Calculated properties

Task: estimate the HSE06 result for MgB2C2 (Pbcn).
Answer: calculated smallest direct gap 1.80 eV

Q: What does r2SCAN give for Nb2Ni (I4/mcm)?
A: The flat-surface solar absorptance is 35 %, the plasmonic quality factor −ε_1/ε_2 at 633 nm is 0.26, the 633 nm reflectivity is 63 %, the visible light transmission (VLT) at 10 nm film thickness is 18 %, the polarization contrast in reflectance at 633 nm is 5 points and the mean imaginary relative permittivity ε″ due to interband transitions in the 800–2500 nm range is 60.5.

Q: What does r²SCAN with spin-orbit coupling give for As3 Pb1 Rh6 Sb1 (P-6m2, no. 187)?
A: The average band spin splitting at the Fermi energy calculated with r2SCAN is 47 meV.

Q: What does r²SCAN+rVV10 give for RbCl5 (P63/mmc)?
A: The lowest Γ-point optical vibrational wavenumber is 21 cm⁻¹ and the maximum phonon frequency ω_max at Γ (with NAC) is 474 cm⁻¹.